{"formula": "orthorhombic Al₃As₃InP", "sg": "Pmm2, No. 25", "xc": "r2SCAN-L", "calculated max. energy gap near E_F [eV]": 1.536, "calculated E_LUMO − E_HOMO [eV]": 1.536}
{"formula": "monoclinic CaF₆Ti", "sg": "C2/m, No. 12", "case": "(100) surface, slab thickness = 4.1 Å", "xc": "r2SCAN", "ionization potential [eV]": 9.43}
{"formula": "rock-salt ScS", "sg": "Fm-3m", "xc": "HISS", "N(E) within ~0.4 eV of E_F [states/eV per atom]": 0.435}
{"formula": "CaTe₃Y₂", "case": "(010)-oriented film, ~9 Å thick", "xc": "rMS-RPBEl", "N(E) within ~0.2 eV of E_F [states/eV per atom]": 0.457}